Calculated properties

compound  space group  case  functional  remark  electron affinity [eV]
cubic CaIrY(110)  F-43m  7.1-Å-thick slab  optB86b-vdW  -  3.26
monoclinic lutetium niobate (LuNbO4)  C2/m  (001) surface, 20.2-Å-thick slab  vdW-DF-cx  -  4.16
trigonal ordered AlAs0.5Sb0.5(11-20)  P3m1  10.4-Å-thick slab  r²SCAN  -  3.79
tetragonal Ag2CuInSe4(100)  I-42m  3.6-Å-thick slab  r²SCAN  -  5.67
monoclinic F4LiMn(010)  P2_1/c  9.3-Å-thick slab  LDA+U  -  6.11
lithium metaplumbate (Li2PbO3)  -  slab cut parallel to the (010) plane, about 14 Å thick, with zirconium in place of the outermost lead  HISS+SOC  -  4.53
Cs3BP2  C2/c  (110) surface, 19.8 Å film  r²SCAN  -  0.81
tetragonal Fr2H2Pt(100)  I4/mmm  8.8-Å-thick slab  MS-PBEl  -  1.15
tetragonal rubidium uranate (Rb2UO4)  I4/mmm  (100) surface, 10.8-Å-thick slab  r²SCAN  -  2.52
ILaTl  -  Sc substituting for La in a sheet, 1 of 8 replaced  r²SCAN  -  3.62
Ge3Si  Pmm2  (010) surface, 6.5 Å film, hydrogen-capped  r²SCAN+D3(BJ)  -  3.49
tetragonal ordered In0.8Al0.2Sb(100)  I-4m2  6.9-Å-thick slab  PBEsol  -  4.59
hexagonal perovskite rubidium cobalt trichloride(11-20)  -  10.4-Å-thick slab  r²SCAN+rVV10  doubtful: the run may have ended in a false, metastable or unconverged electronic or spin state  4.79
monoclinic rubidium hydrosulfide (RbHS)  P2_1/m  (010) surface, 20.2-Å-thick slab  r²SCAN+D3(BJ)  -  1.26
hexagonal ordered In0.5Ga0.5S  P6_3mc  freestanding sheet, 2L  r²SCAN+D4  doubtful  4.77
trigonal As2Na2Th(10-11)  P-3m1  13.7-Å-thick slab  HISS  -  4.20
tetragonal lithium oxide (Li2O)  P4_2/mnm  (101) surface, 10.0-Å-thick slab  r²SCAN+D4  -  0.81
Bi2Se2Te  -  S substituting for Se (3-fold site) in a sheet, 12.5% S-doped  HSE06  doubtful  4.40
Al3PAs2  Imm2  (010) surface, 11.9 Å film  PBE0@PBE  -  3.76
NaCaP  F-43m  (110) surface, 19.0 Å film  TASK  -  1.02
monoclinic HfS6SnV  Cm  freestanding sheet, 2L  HSE06+D3(BJ)  doubtful  5.93
orthorhombic BeSe2Zn(010)  Pmn2_1  7.6-Å-thick slab  LDA  -  3.45
monoclinic F3In2(110)  C2/m  8.2-Å-thick slab  LAK  -  3.37
monoclinic O8Sr2Zr3(110)  C2/m  5.6-Å-thick slab  LDA  -  1.83
orthorhombic CeIrSb(010)  Pnma  6.8-Å-thick slab  MS-B86bl  -  3.34
monoclinic Al2Ga3P4Sb(010)  Cm  5.9-Å-thick slab  HISS  -  4.83
tetragonal BiBrSr4Te2(100)  I4/mmm  16.4-Å-thick slab  HSE06  -  2.25
tetragonal As5BGa2In2(100)  I-4m2  7.9-Å-thick slab  HSE06  -  4.15
hexagonal BaO3Pd(11-20)  P6_3mc  5.7-Å-thick slab  HISS  -  2.48
rhombohedral ordered In0.4Al0.6P(11-20)  R3m  6.0-Å-thick slab  revTPSS  -  4.86
InS  R-3m  sheet, 1 layer  HSE06+D3  -  4.23
Ba2GeO4  I4/mmm  (001) surface, 19.4 Å film  HSE06  -  0.62